Computed values

| Crystal | Symmetry | System | Method | Remark | Result |
|---|---|---|---|---|---|
| Ge | - | (H(i) + S(Ge)) complex, at the measured lattice, charge +1, C3v symmetry, local vibrational mode: the 2nd highest of 3, a bend or wag of H across its bond to Ge, 2-fold degenerate | r²SCAN | the cell may be too small | Δω_harm (H→D at the defect) -150.5 cm⁻¹; harmonic H/D frequency ratio with the defect's H replaced by D 1.386 |
| thermal ALD of Pt on Pt(111) from Pt(CH2CHCH2)2, then H2O2 | - | doses: 10 Pa for 2 s then 100 Pa for 10 s, with 5 s purges | a mean-field microkinetic model on rev-vdW-DF2 (worse than guessing on published processes) | this model missed its lab check; the precursor already loosens a ligand as it lands; the model has no sink for the precursor's carbon, so any that stays limits growth; saturation is unsure, as dense layers rebuild the surface; self-limited growth; growth that counts as self-limited may still rise with the dose | net areal density of Pt atoms added per cycle at 300 °C 13 atoms/nm² |
| wurtzite GaN | P63mc | P on N's site next to interstitial F, net spin 1 μB at charge +2 and 0 μB at charge +1, in a metastable form at charge +1 | HSE06 | it has rearranged away from the named sites; one charge is never the lowest (negative U) | (2+/+) double donor level above the valence band 1.60 eV; (2+/+) double donor level below the conduction band 1.61 eV |
| CH3CH2CH2CH2 adsorbed on Al-terminated Ni2Al3(10-11) | - | - | RPBE//rev-vdW-DF2 | the same calculation in rev-vdW-DF2 missed its lab check | reaction energy of formation from gaseous CH4 and gaseous H2 2.72 eV |
| monoclinic HfO2 | - | Se(O), charge +1, spin 1/2, on the O site with 3 Hf at a mean 2.08 Å, about C1 symmetry, nucleus: O with 3 Hf at 2.08 to 2.19 Å, 2.55 Å from the atom with the most spin | r2SCAN on HSE06 geometries | this charge is never the stable one; in a test radical the isotropic part was over 25% off the all-electron value | ¹⁷O hyperfine coupling (Axx + Ayy + Azz)/3 -15.1 MHz; A_dip(¹⁷O) (A∥ = A_iso + 2A_dip) -8.91 MHz |
| H-terminated Si(110) (apart from the reaction site) | - | band of the Si-H stretch of SiH bonded to Ge and two Si (one mode per cell) beside the reacting site before the step Si2H6(g) → Si2H5* + H* (at two bonded surface atoms (bare Si and bare Ge)), 1.3 nm² cell | GGA-PBEsol | not checked against measurements | out-of-plane IR intensity per cell 8.5 km/mol |
| HCOOH* dissociation to HCO* + OH* on Ru(10-15) with 1.8 acac/nm² preadsorbed | - | 1.69 nm² cell, acac: acetylacetonate | rev-vdW-DF2 | - | carbon-oxygen distance in the activated complex (bond being broken) 2.01 Å; rigid-slab imaginary frequency at the first-order saddle point, given as a positive number 278 cm⁻¹; Bader charge on the adsorbate in the transition state (net) -0.67 e; ZPE(TS) − ZPE(reactant state) -0.08 eV |
| β-Ga2O3 | C2/m | Li on Ga's site next to N on O's site, charge +3, at a 4-fold site of Ga and a 3-fold site of O, C1 symmetry, atom: the defect's Li, with 4 O, 1 N and 2 Ga as neighbours | r²SCAN | - | on-site force constant along the stiffest axis (all other atoms fixed) 11.8 eV/Å²; self-force constant along the middle principal axis with the rest of the lattice frozen 8.10 eV/Å²; self-force constant along the softest principal axis with the rest of the lattice frozen 3.12 eV/Å² |
| 4H-SiC | - | complex of a F interstitial defect and vanadium incorporated on the Si sublattice, 4H polytype, charge -1, spin 1/2, on the hexagonal site of Si, about Cs symmetry, nucleus: V with 1 F at 1.89 Å and 4 C at 1.99 to 2.03 Å, part of the defect and with the most spin | HSE06 | transition-metal guests' couplings missed their lab check; a mean over unlike nuclei or directions; the orbital term is left out, and may be large | A_iso(⁵¹V) -70.1 MHz; A_dip(⁵¹V) (A∥ = A_iso + 2A_dip) -91.3 MHz |
| ordered In0.25Al0.75As | P-43m | Mg(In), an ordered alloy | DD-RSH-CAM + a hydrogenic model with r2SCAN's band mass | this method missed its lab check | (0/-) acceptor level above the valence band 0.09 eV; (0/-) acceptor level below the conduction band 2.17 eV |
| nitrided SiO2 on Si(001) | - | added S atom (bonded to 2 Si at 2.12 to 2.16 Å with an angle of 110°; 0.4 Å into the Si from the interface) at a regular Si-Si bond with added S (charge 0; 0.9 Å into the Si from the interface) in a stack | HSE06 ΔSCF | atoms' shifts narrowly missed their lab check; one small model of the interface | S 2p3/2 BE (vs. Si VBM, calibrated to one measured peak) 161.12 eV |
| Pca2₁ ZrO2 with La on 6.25% and Ta on 6.25% of the cation sites | - | (001) film at -2% biaxial strain, one quasi-random Zr28La2Ta2O64 cell, uniform polarization reversal with the polar and spacer layers swapping roles | HSE06 on r2SCAN+rVV10 geometries | not checked against measurements | ferroelectric switching energy barrier 29.6 meV per formula unit |